Q: What does r²SCAN give for Cs2CuNbTe4 (space group C2)?
A: The E_f is -0.8 eV atom⁻¹.